First-principles data

Task: estimate the rev-vdW-DF2 result for an ordered monolayer of the carboxylic acid C12H24O2 (R-COOH → RCOO* + ½ H2, R = undecyl) on clean RuAl(110) surface (surface density 3.19 molecules per nm², 2 in each cell) (remark: not checked against measurements; r2SCAN+rVV10's magnetism here may be an artefact).
Answer: reaction energy per molecule (from the uncoated surface and the gas, negative if favourable) -2.09 eV, reaction energy per area (from the uncoated surface and the gas, negative if favourable) -6.7 eV/nm² and work function of the uncoated surface 4.95 eV

Q: What does optB88-vdW on rev-vdW-DF2 geometries give for an ordered monolayer of the thiol C11H24OS (R-SH → RS* + ½ H2, R = 11-hydroxyundecyl) on unmodified rhodium (111) (surface density 5.36 molecules per nm², 1 in each cell) (remark: not checked against measurements)?
A: The reaction energy per molecule (from the uncoated surface and the gas, negative if favourable) is -3.06 eV.

Q: What does optB88-vdW on rev-vdW-DF2 geometries give for an ordered monolayer of C6H6O (R-OH → RO* + ½ H2, R = phenyl) on clean NiAl(110) surface (surface density 4.33 molecules per nm², 2 in each cell) (remark: not checked against measurements)?
A: The reaction energy per molecule (from the uncoated surface and the gas, negative if favourable) is -1.41 eV.

Task: estimate the rev-vdW-DF2 result for an ordered monolayer of the phosphonic acid C4H11O3P (R-PO(OH)2 → RPO3* + H2, R = butyl) on unmodified platinum (111) (surface density 3.75 molecules per nm², 1 in each cell) (remark: not checked against measurements).
Answer: reaction energy per molecule (from the uncoated surface and the gas, negative if favourable) -0.08 eV, reaction energy per area (from the uncoated surface and the gas, negative if favourable) -0.3 eV/nm² and work function of the uncoated surface 5.99 eV